(11-20)-oriented rhombohedral Hf6SnC surface [R-3, No. 148], 12.7 Å film | DFT (r2SCAN) | surface energy 2.1 J/m2
(11-20)-oriented trigonal NiPt surface [P3m1, No. 156], 8.0 Å film | PET-OMat-S (machine-learned potential) | surface energy 2.2 J/m2
(001)-oriented orthorhombic MnSbSe2Br surface [Pnma, No. 62], 12.7 Å film | r2SCAN+rVV10 (remark: not the ground state; doubtful: it includes the strain energy of another functional's geometry) | surface energy 0.3 J/m2
(100)-oriented orthorhombic MgZn2S3 surface [Cmc2_1, No. 36], 17.4 Å film | PBEsol+U (remark: doubtful: it includes the strain energy of another functional's geometry) | surface energy 0.5 J/m2
VW4Si10 [Fmmm], (001) surface, 11.3 Å film | DFT (PBEsol) | surface energy 2.6 J/m2
(10-10)-oriented hexagonal Ti2CuAl3 surface [P6_3/mmc, No. 194], 13.3 Å film | DFT (r2SCAN) | surface energy 1.8 J/m2
(001)-oriented tetragonal Au8Sn surface [I4/mmm, No. 139], 6.1 Å film | HSE12 (remark: doubtful: it includes the strain energy of another functional's geometry) | surface energy 0.9 J/m2
(10-10)-oriented rhombohedral ScZrN2 surface [R-3m, No. 166], 9.2 Å film | r2SCAN+SOC (remark: doubtful: it includes the strain energy of another functional's geometry) | surface energy 3.0 J/m2